First-principles data

crystal, system, method, remark, result
free-standing (100) slab of polar orthorhombic (Pca21) HfO₂ with 8 cation layers, "P ∥ c, 2 H₂O(ads) per face, 25 Å² cell", r2SCAN on r2SCAN+rVV10 geometries, the same calculation in r2SCAN+rVV10 missed its lab check, "E_surf (mean of both faces, relative to the crystal and free H2O at 0 K) -0.1 J/m²; integral adsorption energy per H₂O, starting from the uncovered film (negative for exothermic uptake) -1.427 eV"
free-standing (010) slab of polar orthorhombic (Pca21) Hf₀.₅Zr₀.₅O₂ with 8 cation layers, "polarized along c, alternating planes of hafnium and zirconium, 2 oxygen per 27 Å² of each face exchanged for 2 fluorine apiece", LDA on r2SCAN+rVV10 geometries, not checked against measurements, "E_surf (mean of both faces, relative to the crystal and free HF and H2O at 0 K) -1.1 J/m²; energy with respect to the bulk monoclinic (P21/c) phase and isolated HF and H₂O molecules at 0 K -187.6 meV per cation; parent-crystal ΔE vs. bulk monoclinic (P21/c) 43.3 meV per cation; reaction energy relative to the bare film per O replaced by 2 F, consuming HF and releasing H₂O (negative if favorable) -2.601 eV; abs. face-to-face vacuum-level offset 0.00 eV"
free-standing (010) slab of polar orthorhombic (Pca21) ZrO₂ with 4 cation layers, "polar axis [001], F-substituted surfaces, 2 O per 27 Å² on each face exchanged for 2 F apiece", r2SCAN+rVV10, not checked against measurements; it may have no barrier to the lower form; only metastable, "E_surf (mean of both faces, relative to the crystal and free HF and H2O at 0 K) -1.0 J/m²; energy with respect to the bulk monoclinic (P21/c) phase and isolated HF and H₂O molecules at 0 K -378.7 meV per cation; reaction energy relative to the bare film per O replaced by 2 F, consuming HF and releasing H₂O (negative if favorable) -2.562 eV; excess energy over the most stable geometry identified for the same slab 135 meV per cation; abs. face-to-face vacuum-level offset 1.77 eV; ionization energy shift with respect to the bare film (referenced to the bulk band edge, average of both faces) 1.23 eV"